crystal, symmetry, case, method, remark, a_iso(⁷³Ge) [MHz], anisotropic ⁷³Ge hyperfine coupling constant b (A∥ = a + 2b) [MHz]
diamond-cubic germanium, Fd-3m, "Fe at an interstitial site, at the measured lattice, charge +1, spin 3/2, about C3v symmetry, nucleus: Ge with 4 Ge at 2.45 to 2.53 Å and 1 Fe at 2.79 Å, 2.79 Å from the atom with the most spin, mean of 3 alike", r2SCAN on HSE06 geometries, the isotropic part lacks core polarization, -4.01, -0.51